Relaxed structures from a DFT study of Pt on Sc's site in ScAl7N8 (Cm)

They can include metastable forms and reference structures, such as a clean host or a free molecule. Learned potentials proposed many of the starting structures, and made any amorphous part.

A periodic cell (Al28N32PtSc3, charge +1, atomic moments summing to 1.6 μB), relaxed in r2SCAN with forces of up to 0.23 eV/Å left:
64
Lattice="-5.0116 6.3218 5.4805 5.0116 6.3218 -5.4805 -5.0257 6.3218 -5.484" pbc="T T T"
Al 0.049 11.063 -8.183
N -0.629 9.497 -7.426
Al -2.51 9.491 -7.331
Al -2.45 12.643 -7.308
N -0.531 12.643 -7.295
N -3.07 6.321 -5.478
Al 0.041 6.321 -5.459
N 2.038 6.321 -5.467
Al -4.96 9.501 -5.485
N -3.024 9.49 -5.473
Sc -0.023 9.479 -5.482
N 2.06 9.473 -5.48
Sc -5.027 12.643 -5.479
N -2.955 12.643 -5.485
Al -4.96 15.786 -5.485
N -3.024 15.797 -5.473
N -0.619 7.791 -4.508
Al -2.502 7.91 -4.524
Al 2.552 7.927 -4.53
N -5.574 8.031 -4.473
N -5.602 10.96 -4.498
Al -2.467 11.084 -4.536
N -0.583 11.154 -4.482
Al -2.467 14.202 -4.536
N -5.603 14.327 -4.498
N -5.574 17.255 -4.473
N -3.071 4.728 -2.714
Al 0.02 4.769 -2.742
N 1.935 4.758 -2.735
Al -4.963 7.902 -2.703
N -3.071 7.915 -2.714
Al 0.02 7.873 -2.742
N 1.935 7.885 -2.735
Al -4.997 11.038 -2.736
Al 0.057 11.046 -2.735
N -3.084 11.052 -2.724
Al -4.997 14.249 -2.736
N -3.084 14.235 -2.723
N -0.611 12.643 -1.995
N -0.619 6.322 -1.932
Al -7.522 9.473 -1.851
N -5.641 9.468 -1.945
Al -7.483 12.643 -1.854
Al -2.525 12.643 -1.861
Al -2.438 3.156 -1.822
N -0.521 3.169 -1.83
Al -2.498 6.321 -1.834
Al -2.438 9.487 -1.822
N -0.522 9.474 -1.83
N -5.562 12.643 -1.812
Al -4.978 6.322 0.038
N -3.024 6.322 0.019
Sc -5.035 9.485 -0.002
N -2.952 9.492 0.001
Pt -0.085 12.643 -0.025
Al -2.459 4.723 0.938
Al -2.459 7.92 0.938
N -5.595 7.811 0.999
Al -2.46 11.037 0.951
Al -7.513 11.055 0.957
N -5.63 11.173 0.973
Al -4.954 7.918 2.745
N -3.062 4.747 2.754
N -3.062 7.896 2.754

A periodic cell (Al28N32PtSc3, charge +3), relaxed in r2SCAN with forces of up to 0.13 eV/Å left:
64
Lattice="-5.0116 6.3218 5.4805 5.0116 6.3218 -5.4805 -5.0257 6.3218 -5.484" pbc="T T T"
Al 0.059 11.078 -8.154
N -0.641 9.519 -7.452
Al -2.519 9.501 -7.341
Al -2.474 12.644 -7.3
N -0.544 12.644 -7.291
Al -2.519 15.787 -7.341
N -3.135 6.322 -5.473
Al 0.013 6.322 -5.465
N 1.995 6.322 -5.466
Pt 4.885 6.323 -5.479
Al -4.938 9.533 -5.516
N -3.022 9.493 -5.476
Sc -0.058 9.499 -5.487
N 2.031 9.473 -5.478
N -2.987 12.644 -5.482
Al -4.939 15.755 -5.516
N -3.022 15.795 -5.475
N -0.629 7.798 -4.517
Al -2.497 7.933 -4.512
Al 2.462 7.923 -4.536
N -5.593 7.951 -4.533
N -5.615 10.923 -4.496
Al -2.489 11.098 -4.528
N -0.602 11.176 -4.451
Al -2.489 14.19 -4.528
N -5.616 14.365 -4.496
N -5.592 17.338 -4.533
N -3.08 4.731 -2.718
Al 0.005 4.776 -2.743
N 1.922 4.762 -2.738
Al -4.953 7.889 -2.673
N -3.08 7.913 -2.718
Al 0.005 7.868 -2.743
N 1.922 7.883 -2.738
Al -5.004 11.031 -2.736
Al 0.069 11.01 -2.74
N -3.092 11.053 -2.715
N -3.092 14.235 -2.715
Al -5.004 14.257 -2.736
N -5.652 9.448 -1.971
N -0.624 6.322 -1.926
Al -7.481 12.644 -1.881
N -0.612 12.644 -1.868
Al -2.453 3.157 -1.818
N -0.533 3.169 -1.826
Al -2.498 6.322 -1.829
Al -2.453 9.487 -1.818
N -0.533 9.476 -1.826
N -5.574 12.644 -1.819
Al -2.6 12.644 -1.847
Al -4.973 6.322 0.048
N -3.024 6.322 0.024
Sc -0.033 6.323 0.016
Sc -5.07 9.467 -0.006
N -2.982 9.493 0.002
Al -2.474 4.717 0.938
Al -2.475 7.928 0.938
Al -2.55 11.043 0.945
N -5.613 7.79 1.03
Al -7.509 11.033 0.969
N -5.641 11.168 0.963
Al -4.943 7.956 2.741
N -3.07 4.746 2.761
N -3.07 7.898 2.761

A periodic cell (Al28N32PtSc3, charge -3), relaxed in r2SCAN with forces of up to 0.21 eV/Å left:
64
Lattice="-5.0116 6.3218 5.4805 5.0116 6.3218 -5.4805 -5.0257 6.3218 -5.484" pbc="T T T"
Al 0.004 11.071 -8.262
N -0.639 9.496 -7.416
Al -2.51 9.489 -7.343
Al -2.436 12.644 -7.301
N -0.526 12.643 -7.275
Al -0.181 6.321 -5.454
N 1.815 6.321 -5.464
Al -4.989 9.364 -5.472
N -3.02 9.494 -5.472
Sc -0.008 9.503 -5.476
N 2.052 9.462 -5.511
N -2.943 12.643 -5.473
N -3.022 15.794 -5.471
Al -4.99 15.916 -5.468
N -2.531 6.318 -5.396
Al 2.554 7.859 -4.571
N -5.594 10.945 -4.552
N -5.594 14.337 -4.552
Al -2.471 7.907 -4.525
N -0.566 7.873 -4.452
N -5.663 7.999 -4.461
Al -2.459 11.079 -4.519
N -0.574 11.157 -4.461
Al -2.458 14.207 -4.519
N -5.656 17.289 -4.465
Al -5.008 7.893 -2.78
Al -5.047 11.027 -2.768
Al -5.047 14.258 -2.767
N -3.09 4.722 -2.719
Al 0.039 4.743 -2.72
N 1.936 4.772 -2.712
N -3.09 7.921 -2.72
Al 0.037 7.901 -2.719
N 1.934 7.872 -2.71
N -3.152 11.021 -2.747
N -3.153 14.265 -2.747
Al 0.05 11.143 -2.615
N -0.893 12.643 -2.084
Al -2.516 6.321 -1.863
N -0.632 6.322 -1.945
Al -7.522 9.476 -1.86
N -5.65 9.468 -1.933
N -5.579 12.643 -1.9
Al -2.452 3.145 -1.837
N -0.539 3.166 -1.827
Al -2.45 9.498 -1.838
N -0.537 9.48 -1.825
Al -7.577 12.642 -1.816
Al -2.669 12.643 -1.817
N -3.02 6.321 -0.003
Sc 0.004 6.319 -0.008
Sc -5.015 9.462 0.005
N -2.956 9.502 -0.031
Al -4.983 6.322 0.059
Al -2.444 4.694 0.9
Al -2.443 7.947 0.899
Al -2.451 11.107 0.908
N -5.584 7.808 1.02
Al -7.479 11.054 0.959
N -5.576 11.091 1.028
N -3.033 4.706 2.677
N -3.031 7.936 2.675
Al -4.96 7.824 2.869
Pt -4.577 6.338 5.001

A periodic cell (Al28N32PtSc3, charge -2, atomic moments summing to 0.8 μB), relaxed in r2SCAN:
64
Lattice="-5.0116 6.3218 5.4805 5.0116 6.3218 -5.4805 -5.0257 6.3218 -5.484" pbc="T T T"
Al 0.005 11.062 -8.277
Al -2.508 9.494 -7.35
N -0.634 9.483 -7.433
Al -2.448 12.645 -7.311
N -0.533 12.638 -7.29
Al -2.528 15.801 -7.336
Pt -4.561 6.575 -5.637
Al -0.132 6.306 -5.467
N 1.833 6.312 -5.472
Al -4.978 9.367 -5.49
N -3.004 9.517 -5.479
Sc -0.054 9.506 -5.483
N 2.009 9.478 -5.5
N -2.96 12.65 -5.483
N -3.036 15.788 -5.474
Al -5.007 15.868 -5.456
Al -2.49 7.89 -4.566
Al 2.475 7.867 -4.573
N -0.583 7.847 -4.472
N -5.734 7.99 -4.498
N -5.611 10.923 -4.538
Al -2.471 11.094 -4.531
N -0.593 11.18 -4.461
Al -2.467 14.205 -4.528
N -5.6 14.312 -4.536
N -5.645 17.277 -4.49
Al -5.02 7.881 -2.796
Al -5.007 11.022 -2.774
Al -5.003 14.251 -2.767
N -3.087 4.722 -2.729
Al 0.038 4.747 -2.729
N 1.935 4.768 -2.724
N -3.098 7.919 -2.741
Al 0.018 7.896 -2.726
N 1.914 7.882 -2.716
N -3.107 11.04 -2.739
Al 0.006 11.12 -2.669
N -3.107 14.249 -2.735
N -0.641 6.321 -1.951
N -5.66 9.464 -1.962
Al -2.525 6.32 -1.864
N -5.538 12.635 -1.91
Al -7.47 12.654 -1.866
N -0.75 12.653 -1.941
Al -2.458 3.156 -1.826
N -0.544 3.174 -1.83
Al -2.451 9.487 -1.841
N -0.536 9.487 -1.827
Al -2.582 12.646 -1.8
Al -4.985 6.327 0.044
N -3.028 6.318 0.002
Sc -0.013 6.299 -0.011
Sc -5.017 9.453 -0.014
N -2.957 9.487 -0.029
N -7.542 12.577 -0.004
Al -2.47 4.698 0.922
Al -2.453 7.935 0.911
Al -2.445 11.095 0.905
N -5.593 7.805 1.02
Al -7.464 11.023 0.957
N -5.57 11.085 1.012
N -3.084 4.751 2.732
N -3.052 7.911 2.705
Al -4.975 7.856 2.839

A periodic cell (Al28N32PtSc3, atomic moments summing to 2.4 μB), relaxed in r2SCAN:
64
Lattice="-5.0116 6.3218 5.4805 5.0116 6.3218 -5.4805 -5.0257 6.3218 -5.484" pbc="T T T"
Al 0.027 11.068 -8.218
N -0.635 9.497 -7.431
Al -2.516 9.488 -7.33
Al -2.449 12.643 -7.302
N -0.531 12.643 -7.289
Al -2.517 15.798 -7.33
N -2.814 6.321 -5.48
Al -0.007 6.321 -5.458
N 1.925 6.321 -5.466
Al -4.98 9.463 -5.473
N -3.032 9.485 -5.468
Sc -0.016 9.492 -5.487
N 2.057 9.477 -5.483
N -2.961 12.643 -5.478
Al -4.98 15.824 -5.473
N -3.031 15.802 -5.468
N -0.584 7.821 -4.491
Al -2.465 7.906 -4.528
Al 2.528 7.892 -4.549
N -5.627 7.999 -4.488
N -5.604 10.953 -4.505
Al -2.472 11.081 -4.531
N -0.588 11.159 -4.476
Al -2.472 14.206 -4.531
N -5.604 14.334 -4.505
N -5.627 17.287 -4.488
N -3.081 4.728 -2.725
Al 0.029 4.761 -2.731
N 1.935 4.76 -2.724
Al -4.985 7.896 -2.738
N -3.082 7.915 -2.725
Al 0.028 7.882 -2.732
N 1.934 7.882 -2.724
Al -4.993 11.033 -2.743
N -3.087 11.046 -2.723
Al 0.036 11.072 -2.712
N -3.087 14.24 -2.723
Al -4.993 14.253 -2.743
N -5.647 9.467 -1.951
N -0.666 12.643 -1.967
N -0.628 6.322 -1.934
Al -7.451 12.644 -1.851
Al -2.443 3.16 -1.825
N -0.527 3.165 -1.825
Al -2.51 6.321 -1.844
Al -2.444 9.483 -1.825
N -0.528 9.477 -1.825
N -5.537 12.643 -1.845
Al -2.548 12.643 -1.821
Al -4.981 6.321 0.041
N -3.025 6.322 0.017
Sc -0.01 6.322 0.004
Sc -5.028 9.473 -0.006
N -2.955 9.488 -0.002
Pt -9.918 12.643 -0.047
Al -2.461 4.718 0.942
Al -2.461 7.925 0.942
Al -2.483 11.073 0.931
N -5.599 7.806 1.005
Al -7.476 11.059 0.953
N -5.595 11.143 0.99
N -3.072 4.752 2.755
Al -4.975 7.893 2.768
N -3.072 7.891 2.755

A periodic cell (Al28N32PtSc3, charge +2, atomic moments summing to 0.8 μB), relaxed in r2SCAN with forces of up to 0.17 eV/Å left:
64
Lattice="-5.0116 6.3218 5.4805 5.0116 6.3218 -5.4805 -5.0257 6.3218 -5.484" pbc="T T T"
Al 0.063 11.082 -8.154
N -0.627 9.51 -7.44
Al -2.509 9.495 -7.333
Al -2.457 12.643 -7.295
N -0.533 12.643 -7.272
Al 0.033 6.321 -5.465
N 2.032 6.321 -5.477
Al -4.948 9.485 -5.49
N -3.022 9.481 -5.473
Sc -0.026 9.477 -5.488
N 2.063 9.461 -5.475
Sc -5.038 12.643 -5.465
N -2.967 12.643 -5.476
Al -4.948 15.801 -5.49
N -3.022 15.806 -5.473
N -0.62 7.79 -4.508
N -5.572 7.93 -4.469
Al -2.499 7.91 -4.519
Al 2.518 7.913 -4.521
N -5.599 10.923 -4.499
Al -2.472 11.083 -4.538
N -0.585 11.154 -4.48
Al -2.473 14.204 -4.538
N -5.599 14.364 -4.5
N -5.572 17.357 -4.469
Al 0.077 11.022 -2.758
N -3.065 4.732 -2.71
Al 0.017 4.771 -2.736
N 1.931 4.76 -2.728
Al -4.948 7.883 -2.674
N -3.065 7.911 -2.71
Al 0.017 7.872 -2.736
N 1.931 7.882 -2.728
Al -4.992 11.028 -2.738
N -3.08 11.049 -2.725
N -3.08 14.238 -2.725
Al -4.992 14.258 -2.738
N -5.639 9.454 -1.96
N -0.601 12.643 -1.992
N -0.611 6.322 -1.919
Al -7.521 9.47 -1.852
Al -7.473 12.643 -1.874
Al -2.556 12.643 -1.872
Al -2.436 3.154 -1.82
N -0.518 3.157 -1.824
Al -2.486 6.321 -1.825
Al -2.437 9.489 -1.82
N -0.519 9.486 -1.824
N -5.557 12.643 -1.822
Pt -0.122 12.643 -0.086
Al -4.966 6.321 0.048
N -3.011 6.321 0.028
Sc -5.038 9.487 -0.008
N -2.949 9.504 0.006
N -8.117 12.643 -0.019
Al -2.455 4.713 0.936
Al -2.455 7.93 0.936
N -5.597 7.811 1.001
Al -7.511 11.055 0.962
Al -2.494 11.051 0.96
N -5.632 11.174 0.972
Al -4.934 7.942 2.722
N -3.055 4.744 2.752
N -3.054 7.899 2.752

A periodic cell (Al28N32PtSc3, charge -1, atomic moments summing to 1.6 μB), relaxed in r2SCAN with forces of up to 0.10 eV/Å left:
64
Lattice="-5.0116 6.3218 5.4805 5.0116 6.3218 -5.4805 -5.0257 6.3218 -5.484" pbc="T T T"
Al 0.009 11.088 -8.24
N -0.639 9.509 -7.426
Al -2.518 9.498 -7.317
Al -2.447 12.654 -7.288
N -0.529 12.654 -7.271
Pt -4.607 6.335 -5.477
N -2.548 6.335 -5.483
N 1.849 6.335 -5.451
N -3.032 9.497 -5.45
Sc -0.018 9.52 -5.475
N 2.045 9.491 -5.47
N -2.968 12.657 -5.463
N -3.032 15.815 -5.451
Al -0.102 6.335 -5.445
Al -5 9.432 -5.449
Al -4.999 15.881 -5.448
Al -2.442 7.927 -4.511
N -0.556 7.874 -4.451
Al 2.507 7.879 -4.548
N -5.674 7.97 -4.493
N -5.607 10.954 -4.5
Al -2.477 11.096 -4.511
Al -2.475 14.217 -4.512
N -5.607 14.359 -4.499
N -5.674 17.343 -4.493
N -0.593 11.18 -4.449
Al -5.003 7.901 -2.759
N -3.083 4.737 -2.713
Al 0.039 4.761 -2.702
N 1.936 4.772 -2.7
N -3.084 7.93 -2.712
Al 0.039 7.908 -2.701
N 1.936 7.895 -2.697
Al -4.985 11.042 -2.741
N -3.087 11.054 -2.709
Al 0.015 11.116 -2.664
Al -4.984 14.271 -2.741
N -3.086 14.258 -2.71
N -0.63 6.334 -1.921
N -5.65 9.481 -1.945
Al -7.43 12.657 -1.861
N -5.519 12.656 -1.883
N -0.696 12.655 -1.88
Al -2.446 3.169 -1.806
N -0.53 3.171 -1.802
Al -2.514 6.334 -1.834
Al -7.529 9.493 -1.837
Al -2.445 9.499 -1.806
N -0.53 9.498 -1.801
Al -2.555 12.657 -1.774
N -3.023 6.334 0.031
Sc -0.019 6.334 0.022
Sc -5.03 9.468 0.006
N -2.967 9.499 0.01
Al -4.982 6.332 0.059
Al -2.505 11.112 0.929
Al -2.465 4.721 0.953
N -5.603 7.807 1.032
Al -2.464 7.947 0.952
Al -7.453 11.065 0.968
N -5.566 11.116 1.029
N -3.077 4.767 2.762
Al -4.997 7.873 2.818
N -3.078 7.903 2.76

A periodic cell (Al28N32PtSc3, charge -2, atomic moments summing to 0.8 μB), relaxed in r2SCAN:
64
Lattice="-5.0116 6.3218 5.4805 5.0116 6.3218 -5.4805 -5.0257 6.3218 -5.484" pbc="T T T"
Al -0.017 11.054 -8.249
N -0.661 9.475 -7.416
Al -2.535 9.48 -7.328
Al -2.461 12.63 -7.291
N -0.552 12.625 -7.267
Al -2.545 15.785 -7.307
N 1.863 6.304 -5.461
Al -5 9.365 -5.479
N 2.052 9.44 -5.472
N -3.047 9.478 -5.463
Sc -0.021 9.453 -5.49
N -2.969 12.631 -5.461
N -3.065 15.791 -5.451
N -2.812 6.327 -5.391
Al -0.075 6.311 -5.442
Al 0 12.632 -5.422
Al -5.026 15.859 -5.443
N -0.609 7.82 -4.461
Al 2.561 7.848 -4.543
Al -2.503 7.892 -4.505
N -5.63 10.921 -4.514
Al -2.487 11.058 -4.523
N -0.599 11.112 -4.506
Al -2.482 14.2 -4.513
N -5.623 14.299 -4.521
N -5.643 17.273 -4.47
N -5.617 7.974 -4.421
N -3.117 4.713 -2.693
Al 0.004 4.753 -2.727
N 1.91 4.758 -2.714
Al -5.007 7.879 -2.715
N -3.102 7.904 -2.69
Al 0.01 7.872 -2.717
N 1.915 7.867 -2.708
Al -5.059 11.009 -2.742
N -3.163 11.003 -2.733
Al 0.003 11.049 -2.71
Al -5.051 14.235 -2.746
N -3.148 14.236 -2.72
N -0.852 12.578 -2.193
N -0.653 6.312 -1.924
N -5.683 9.453 -1.917
Al -2.471 3.143 -1.819
N -0.567 3.18 -1.836
Al -2.536 6.304 -1.831
Al -2.472 9.476 -1.813
N -0.555 9.457 -1.82
N -5.597 12.627 -1.84
Al -2.633 12.612 -1.828
Al -7.567 12.65 -1.776
N -3.051 6.3 0.028
Sc -0.021 6.288 0.011
Sc -5.045 9.482 0.021
N -2.976 9.484 -0.002
Al -2.477 4.69 0.945
Al -2.476 7.918 0.929
Al -2.44 11.075 0.929
N -5.606 7.815 1.005
Al -7.541 11.066 0.974
N -5.644 11.137 1.015
N -3.062 7.904 2.72
N -3.093 4.728 2.753
Al -4.988 7.845 2.843
Pt -4.876 6.542 5.036

A periodic cell (Al28N32PtSc3, charge -2, atomic moments summing to 0.8 μB), relaxed in r2SCAN with forces of up to 0.21 eV/Å left:
64
Lattice="-5.0116 6.3218 5.4805 5.0116 6.3218 -5.4805 -5.0257 6.3218 -5.484" pbc="T T T"
Al 0.023 11.071 -8.223
N -0.638 9.499 -7.405
Al -2.512 9.493 -7.321
Al -2.431 12.643 -7.292
N -0.522 12.643 -7.266
Al -2.512 15.794 -7.321
N 1.886 6.321 -5.46
Al -4.98 9.393 -5.463
N -3.024 9.491 -5.458
Sc 0.005 9.468 -5.475
N 2.077 9.457 -5.481
Sc -5.013 12.643 -5.475
N -2.934 12.643 -5.462
N -3.023 15.795 -5.458
Al -4.98 15.893 -5.463
N -2.79 6.321 -5.383
Al -0.051 6.322 -5.445
Al 2.602 7.867 -4.552
N -0.594 7.823 -4.467
Al -2.488 7.902 -4.504
N -5.591 7.983 -4.455
N -5.594 10.952 -4.527
Al -2.451 11.075 -4.513
N -0.562 11.129 -4.489
Al -2.451 14.212 -4.513
N -5.594 14.335 -4.527
N -5.591 17.303 -4.455
N -3.08 4.725 -2.69
Al 0.037 4.761 -2.725
N 1.943 4.769 -2.717
Al -4.988 7.894 -2.742
N -3.08 7.918 -2.69
Al 0.037 7.882 -2.725
N 1.943 7.874 -2.718
Al -5.038 11.027 -2.748
N -3.139 11.025 -2.727
Al 0.043 11.088 -2.664
Al -5.038 14.26 -2.748
N -3.139 14.262 -2.727
N -0.845 12.643 -2.206
N -0.621 6.322 -1.925
N -5.65 9.466 -1.924
Al -2.443 3.151 -1.82
N -0.532 3.182 -1.826
Al -2.504 6.321 -1.833
Al -2.443 9.491 -1.82
N -0.532 9.461 -1.826
Al -7.549 12.643 -1.779
N -5.575 12.643 -1.843
Al -2.622 12.643 -1.831
N -3.018 6.321 0.026
Sc -5.007 9.497 0.006
N -2.936 9.508 0
Al -4.979 6.321 0.062
Al -2.445 4.705 0.933
Al -2.445 7.938 0.933
Al -2.41 11.098 0.928
N -5.574 7.836 0.991
Al -7.5 11.063 0.977
N -5.606 11.141 1.014
N -3.046 4.73 2.73
N -3.046 7.913 2.73
Al -4.969 7.877 2.816
Pt -4.828 6.322 5.029

A periodic cell (Al28N32PtSc3, charge -3), relaxed in r2SCAN with forces of up to 0.29 eV/Å left:
64
Lattice="-5.0116 6.3218 5.4805 5.0116 6.3218 -5.4805 -5.0257 6.3218 -5.484" pbc="T T T"
Al 0.027 11.101 -8.289
N -0.62 9.498 -7.464
Al -2.493 9.506 -7.346
N -0.529 12.648 -7.271
Al -2.443 12.659 -7.3
N 1.821 6.32 -5.477
Al -4.943 9.317 -5.472
Sc -0.111 9.497 -5.491
N 1.958 9.496 -5.507
N -2.947 9.562 -5.479
Sc -5.021 12.622 -5.482
N -2.944 12.665 -5.466
N -3.034 15.788 -5.464
Al -4.992 15.884 -5.457
Pt -4.561 6.755 -5.292
Al -2.571 7.847 -4.568
Al 2.398 7.888 -4.553
N -0.615 7.834 -4.462
N -5.594 10.927 -4.54
Al -2.442 11.112 -4.515
N -0.567 11.18 -4.468
Al -2.445 14.216 -4.517
N -5.59 14.324 -4.538
N -5.631 17.298 -4.5
N -5.865 8.106 -4.399
Al -4.976 7.867 -2.816
Al -4.987 11.021 -2.774
Al -4.974 14.261 -2.774
N -3.068 4.736 -2.723
Al 0.043 4.746 -2.719
N 1.944 4.781 -2.719
Al -0.012 7.897 -2.717
N 1.877 7.887 -2.684
N -3.049 7.954 -2.665
N -3.087 11.051 -2.725
Al 0.025 11.127 -2.674
N -3.078 14.26 -2.725
N -0.69 12.633 -1.962
N -0.633 6.313 -1.931
N -5.638 9.476 -1.937
Al -7.441 12.634 -1.895
N -5.513 12.648 -1.939
Al -2.452 3.17 -1.812
N -0.535 3.173 -1.817
Al -2.511 6.335 -1.844
Al -7.521 9.478 -1.848
Al -2.425 9.511 -1.814
N -0.521 9.5 -1.819
Al -2.508 12.652 -1.792
N -7.522 12.535 -0.094
N -3.014 6.326 0.021
Sc -4.991 9.467 -0.002
N -2.933 9.508 0
Al -5.187 12.627 0.003
Al -4.971 6.332 0.052
Al -2.459 4.687 0.918
Al -2.443 7.945 0.928
Al -7.469 11.046 0.941
Al -2.432 11.122 0.908
N -5.574 7.819 1.019
N -5.57 11.086 1.027
N -3.069 4.739 2.724
N -3.051 7.906 2.728
Al -4.976 7.845 2.855

A periodic cell (Al28N32PtSc3, charge -3), relaxed in r2SCAN with forces of up to 0.27 eV/Å left:
64
Lattice="-5.0116 6.3218 5.4805 5.0116 6.3218 -5.4805 -5.0257 6.3218 -5.484" pbc="T T T"
Al 0.011 11.1 -8.259
N -0.633 9.505 -7.412
Al -2.508 9.5 -7.319
Al -2.44 12.656 -7.278
N -0.528 12.656 -7.253
N -2.37 6.333 -5.493
N -3.015 9.518 -5.452
Sc -0.026 9.515 -5.461
N 2.036 9.488 -5.482
Sc -5.027 12.656 -5.46
N -3.015 15.794 -5.451
Al -0.214 6.334 -5.446
N 1.809 6.334 -5.449
Al -4.985 9.372 -5.447
N -2.948 12.656 -5.448
Al -4.985 15.939 -5.447
Al -2.503 7.893 -4.534
Al 2.515 7.874 -4.549
N -5.595 10.951 -4.526
Al -2.453 11.093 -4.499
Al -2.453 14.218 -4.499
N -5.595 14.36 -4.526
N -0.569 7.896 -4.424
N -5.705 8.02 -4.445
N -0.573 11.176 -4.439
N -5.704 17.293 -4.446
Al -5 7.891 -2.778
Al -5.003 11.039 -2.754
Al -5.003 14.274 -2.754
N -3.08 4.734 -2.696
Al 0.03 4.753 -2.694
N 1.926 4.781 -2.684
N -3.08 7.936 -2.696
Al 0.029 7.914 -2.695
N 1.925 7.887 -2.684
N -3.106 11.046 -2.716
N -3.106 14.267 -2.715
Al 0.033 11.144 -2.612
N -0.761 12.656 -1.958
N -0.633 6.334 -1.914
N -5.644 9.486 -1.931
N -5.53 12.656 -1.93
Al -2.446 3.164 -1.808
N -0.534 3.169 -1.796
Al -2.515 6.334 -1.836
Al -7.519 9.489 -1.838
Al -2.446 9.505 -1.809
N -0.534 9.499 -1.796
Al -7.497 12.655 -1.84
Al -2.573 12.656 -1.775
Pt -9.499 12.66 -0.079
N -3.018 6.334 0.028
Sc -5.037 9.475 0.02
N -2.975 9.503 -0.002
Al -4.978 6.334 0.076
Al -2.449 4.709 0.935
Al -2.449 7.959 0.936
Al -7.514 11.097 0.947
Al -2.496 11.116 0.932
N -5.584 7.814 1.041
N -5.58 11.094 1.057
N -3.058 4.743 2.728
N -3.058 7.924 2.728
Al -4.979 7.845 2.869

A periodic cell (Al28N32PtSc3, charge -1, atomic moments summing to 1.6 μB), relaxed in r2SCAN with forces of up to 0.13 eV/Å left:
64
Lattice="-5.0116 6.3218 5.4805 5.0116 6.3218 -5.4805 -5.0257 6.3218 -5.484" pbc="T T T"
Al 0.033 11.076 -8.201
N -0.638 9.496 -7.421
Al -2.516 9.49 -7.32
Al -2.438 12.643 -7.29
N -0.525 12.643 -7.263
Al -2.516 15.796 -7.32
N 1.903 6.321 -5.465
Al -4.981 9.407 -5.461
N -3.033 9.479 -5.461
Sc 0.006 9.459 -5.488
N 2.084 9.458 -5.472
Sc -5.024 12.643 -5.467
N -2.948 12.643 -5.463
N -3.033 15.807 -5.461
Al -4.981 15.88 -5.462
N -2.854 6.321 -5.424
Al -0.032 6.321 -5.447
N -0.601 7.817 -4.473
N -5.581 7.949 -4.451
Al -2.492 7.891 -4.51
Al 2.583 7.869 -4.542
N -5.595 10.94 -4.515
Al -2.461 11.069 -4.526
N -0.572 11.124 -4.512
Al -2.461 14.217 -4.526
N -5.595 14.347 -4.515
N -5.581 17.338 -4.451
N -3.074 4.727 -2.691
Al 0.034 4.763 -2.726
N 1.941 4.766 -2.718
Al -4.978 7.888 -2.72
N -3.075 7.915 -2.691
Al 0.034 7.88 -2.726
N 1.941 7.877 -2.718
Al -5.014 11.031 -2.744
N -3.111 11.034 -2.725
Al 0.042 11.062 -2.729
Al -5.014 14.256 -2.744
N -3.111 14.253 -2.725
N -0.755 12.643 -2.191
N -0.616 6.322 -1.919
N -5.65 9.469 -1.94
Al -2.436 3.154 -1.817
N -0.524 3.169 -1.826
Al -2.499 6.321 -1.826
Al -2.437 9.489 -1.817
N -0.525 9.474 -1.826
Al -7.512 12.643 -1.794
N -5.565 12.643 -1.841
Al -2.576 12.643 -1.837
N -3.016 6.321 0.033
Sc -5.006 9.505 -0.008
N -2.929 9.507 0.009
Al -4.978 6.321 0.053
Al -2.448 4.709 0.944
Al -2.448 7.934 0.944
Al -2.429 11.095 0.938
N -5.584 7.841 0.969
Al -7.504 11.074 0.971
N -5.612 11.148 1.007
N -3.062 4.743 2.748
N -3.062 7.9 2.749
Al -4.969 7.902 2.752
Pt -4.99 6.321 5.157

A periodic cell (Al28N32PtSc3, charge -2, atomic moments summing to 0.8 μB), relaxed in r2SCAN with forces of up to 0.20 eV/Å left:
64
Lattice="-5.0116 6.3218 5.4805 5.0116 6.3218 -5.4805 -5.0257 6.3218 -5.484" pbc="T T T"
Al 0.037 11.076 -8.197
N -0.644 9.501 -7.403
Al -2.517 9.489 -7.311
Al -2.432 12.647 -7.294
N -0.522 12.651 -7.267
N 1.888 6.327 -5.461
N -3.033 9.484 -5.453
Sc -0.005 9.47 -5.466
N 2.063 9.47 -5.487
N -2.937 12.642 -5.464
Sc -5.015 12.666 -5.477
N -3.017 15.793 -5.465
Al -4.971 15.905 -5.478
N -2.79 6.3 -5.387
Al -0.044 6.32 -5.447
Al -4.996 9.412 -5.444
Al 2.603 7.879 -4.554
N -0.604 7.814 -4.47
Al -2.5 7.885 -4.507
N -5.619 8.01 -4.467
N -5.59 10.977 -4.527
Al -2.452 11.075 -4.513
N -0.565 11.134 -4.478
Al -2.457 14.215 -4.522
N -5.6 14.355 -4.518
N -5.582 17.307 -4.428
Al -5 7.898 -2.773
N -3.072 4.725 -2.691
Al 0.04 4.759 -2.721
N 1.947 4.766 -2.711
N -3.087 7.918 -2.693
Al 0.032 7.878 -2.73
N 1.937 7.873 -2.718
Al -5.028 11.038 -2.748
N -3.123 11.036 -2.721
Al -5.034 14.263 -2.744
N -3.138 14.27 -2.732
Al 0.052 11.106 -2.641
N -0.827 12.694 -2.195
N -0.623 6.317 -1.927
Al -7.514 9.472 -1.851
N -5.64 9.476 -1.929
Al -2.443 3.154 -1.816
N -0.526 3.174 -1.822
Al -2.506 6.326 -1.832
Al -2.44 9.488 -1.82
N -0.537 9.45 -1.837
Al -7.546 12.621 -1.774
N -5.572 12.647 -1.842
Al -2.609 12.662 -1.829
Pt 0.164 12.401 -0.446
N -3.021 6.33 0.026
Sc -4.997 9.498 -0.006
N -2.923 9.514 0.008
Al -4.982 6.319 0.059
Al -2.443 4.71 0.927
Al -2.449 7.939 0.945
Al -2.416 11.109 0.934
N -5.582 7.838 0.975
Al -7.483 11.056 0.975
N -5.59 11.134 1.015
N -3.035 4.723 2.715
Al -4.98 7.903 2.771
N -3.065 7.904 2.75
